Calculated properties

Within PBEsol on HSE06 geometries, substitutional P on the C site paired with a C monovacancy (P$_\text{C}$–V$_\text{C}$) in 4H-SiC (P6$_{3}$mc, No. 186) (4H polytype, charge 0, spin 1/2, on the hexagonal site of C and the quasi-cubic site of C, about Cs symmetry, nucleus: C with 4 Si at 1.86 to 1.90 Å, 1.9 Å from the atom with the most spin, mean of 2 alike) (remark: this charge is never the stable one) is found to have an isotropic ¹³C hyperfine coupling a of 4.77 MHz, an axial ¹³C hyperfine coupling b (A∥ = a + 2b) of 1.62 MHz and a net spin on the atom (in its Voronoi cell) of 0.016 electrons.